Computed values

Q: What does HISS give for the (010) surface of Nb$_{8}$Ge (No. 69) (9.7 Å film)?
A: The density of electronic states g(E) within roughly 0.2 eV on either side of the Fermi level is 0.727 states/eV per atom.

Task: estimate the LDA result for the (11$\bar{2}$0) surface of AlV$_{4}$C$_{2}$P (No. 187) (7.4 Å film).
Answer: density of electronic states g(E) within roughly 0.2 eV on either side of the Fermi level 0.860 states/eV per atom

Q: What does LDA give for MgLaSn (P4/nmm)?
A: The density of electronic states g(E) within roughly 0.2 eV on either side of the Fermi level is 0.966 states/eV per atom.

Q: What does SOGGA give for the (10-10) surface of Zr2Ge (P-62m) (19.2 Å film)?
A: The density of electronic states g(E) within roughly 0.2 eV on either side of the Fermi level is 0.839 states/eV per atom.